Calculated properties

Calculations on a neutral Ar interstitial in CsCl2 (I4/mmm) (30-atom cell, Cl-rich) with DFT (PBEsol) yield a formation enthalpy of 0.23 eV.

With DFT (PBEsol), we obtain for Sr2Au4ZnAl3 (P-4m2) a density of states within about 0.4 eV of the Fermi energy of 0.499 states/eV per atom, a polycrystalline shear modulus in the Voigt-Reuss-Hill approximation of 15.64 GPa, a Young's modulus (Voigt–Reuss–Hill average) of 44.00 GPa, an elastic stiffness c11 of 109.6 GPa, an elastic stiffness c12 of 44.22 GPa and an elastic stiffness c13 of 81.13 GPa.

With PET-MAD-S 1.6 (machine-learned potential), we obtain for the (101) surface of MgSc4Zr (P4/mmm) (12.4 Å film) a specific surface energy of 1.42 J/m^2.

Calculations on a palladium-for-rhodium substitution (Pd_Rh) (site 1 of 2) in La8Rh5Co (I-4) (1 in 10) with r2SCAN meta-GGA yield a density of states within about 0.4 eV of the Fermi energy of 0.578 states/eV per atom.

With HSE06 hybrid DFT, we obtain for a lithium-for-silver substitution (Li_Ag) in Ta8Ag (I4/mmm) (1 in 5) a density of states within about 0.4 eV of the Fermi energy of 0.708 states/eV per atom.

Calculations on the (11-20) surface of Ir2Co5 (R-3m) (5.2 Å film) with r2SCAN meta-GGA yield a magnetic moment per atom of 1.57 μB per atom.

Calculations on a manganese-for-titanium substitution (Mn_Ti) (site 1 of 3) in Ti4Ni3 (R-3) (1 in 16) with r2SCAN meta-GGA yield a density of states within about 0.4 eV of the Fermi energy of 1.094 states/eV per atom.

With vdW-DF3-opt2, we obtain for dititanium carbide (P-3m1) a density of states within about 0.2 eV of the Fermi energy of 0.798 states/eV per atom and an average v_F of 2.400 10⁵ m/s.

With MS0, we obtain for a two-dimensional crystal of LaTe2S (Cmcm) (1 layer) (remark: doubtful) a work function of 4.87 eV.

With MS-B86bl, we obtain for a TaCo2Ga(110) slab (Fm-3m) (8.3 Å film) (remark: doubtful) a work function of 4.52 eV.

With r2SCAN meta-GGA, we obtain for the (100) surface of YZrBi (P4/nmm) (4.3 Å film) an average nearest-neighbor distance of 3.083 angstrom, a vertical distance between the film's topmost and bottommost nuclei of 2.587 angstrom and a shortest interatomic distance of 3.002 angstrom.

Calculations on a germanium-for-arsenic substitution (Ge_As) (8-fold site) in Sr2Ag4SbAs3 (C222) (1 in 9) with HSE06 hybrid DFT yield a substitutional energy of 0.29 eV.

Calculations on Ti4InSnC2 (P-6m2) with DFT (PBEsol) yield an elastic stiffness c33 of 269.2 GPa, an elastic stiffness c44 of 100.6 GPa, a VRH Poisson's ratio of 0.206, a polycrystalline longitudinal sound velocity of 6.663 km/s, a polycrystalline shear wave velocity of 4.055 km/s and a Debye temperature from elastic wave velocities of 545.5 K.

Calculations on the (110) surface of Pt5Ni4 (I4/mmm) (17.0 Å film) with r2SCAN meta-GGA yield a work function of 5.33 eV.

Calculations on a SrAgCu2Sb2(10-10) slab (P-3m1) (11.4 Å film) with HSE06 hybrid DFT yield a theoretical electronic band gap of 0.00 eV.

Calculations on a neutral nickel-on-selenium antisite defect (Ni_Se) in NiSe2V2O10 (P-1) (30-atom cell) with OFR2 yield a net μ_spin per cell of 4 μB and a max. atomic spin moment m_s of 1.486 μB.